Compound & Case & Functional & Remark & H–O bond length of the newly formed bond in the product [Å] & S–Si bond length of the newly formed bond in the product [Å] \\
\hline
methylated amorphous SiO2 (a model of SiOCH), with 2.8 Si-CH3 and 1.4 OH per nm² & reaction CF3C2H4SH → C3H4F3S* + H* (by S-H scission, opening one of the surface's Si-O bonds), 1.45 nm² cell & r2SCAN+rVV10 & one patch of a glass that a learned potential made; the slab may have a lower form & 0.97 & 2.18 \\